Task: estimate the vdW-DF2 result for AsH₃(ads) on clean Ru(0001) (intact molecule, surface coverage 0.99 nm^-2) (remark: the same calculation in r2SCAN+rVV10 missed its lab check; at best metastable, as a reacted form is lower in r2SCAN+rVV10).
Answer: adsorption energy E_ads (negative = exothermic) -0.78 eV